Compound  Case  Method  Remark  Result
amorphous SiO2 with 4.1 OH per nm²  reaction O-H* + SiI4 → O-SiI3* + HI (first ligand exchange), 1.45 nm² cell  r²SCAN+rVV10  one patch of a glass that a learned potential made  length of the new Si-O bond in the product 1.65 Å; length of the new H-O bond in the product 0.97 Å
amorphous Si2N2O with surface concentrations [NH2] = 1.7 nm⁻², [OH] = 3.4 nm⁻² and [NH] = 3.4 nm⁻²  etch step (*NH)(*O)Si(OH)2 + H2O(g) → (*O)Si(OH)3 + *NH2 (H2O breaking the Si-N back bond, with a neighbouring group of the surface as the proton's relay; once the site has reacted with 1 H2O), surface Si with pre-reaction bonds to O of 1.62, 1.63 and 1.66 Å and to N of 1.71 Å, of which the 1.71 Å one breaks, lateral cell area 1.18 nm²  r²SCAN+rVV10  its edge-sharing tetrahedra may be unusually reactive; one patch of a glass that a learned potential made; one site of one small amorphous model; the surface is metastable, as it has a lower form  length of the new Si-O bond in the product 1.65 Å; length of the new N-H bond in the product (shorter of two) 1.01 Å; length of the new N-H bond in the product (longer of two) 1.01 Å
(-111) surface of monoclinic HfO2, hydroxylated with 2.3 terminal and 2.3 bridging OH per nm²  reaction O-H* + SiBr4 → O-SiBr3* + HBr (first ligand exchange), 1.31 nm² surface cell  r²SCAN+rVV10  other bonds change too  length of the new Si-O bond in the product 1.59 Å